## Ga1 In1 O4 Zn1 (space group No. 10), F–F defect pair (F<sub>O</sub>–F<sub>i</sub>), ordered cation arrangement, at the O site with 2 Ga and 2 Zn nearest neighbours, mean distance 1.99 Å, net magnetization 2 μB in charge state +2 and 1 μB in charge state +1, metastable structure in charge state +1
HSE06 results
remark: such values missed their lab check
1D effective phonon energy ħΩ, charge +2, +2/+1 CCD: 27 meV
E(q = +1, R<sub>eq</sub> of q = +2) − E(q = +1, R<sub>eq</sub> of q = +1): 1.22 eV
Huang–Rhys factor on the q = +1 potential energy surface, starting from the q = +2 structure: 38
1D effective phonon energy ħΩ, charge +1, +2/+1 CCD: 28 meV
0 K emission peak width (FWHM) for capture of a CBM electron by the +2 charge state: 0.49 eV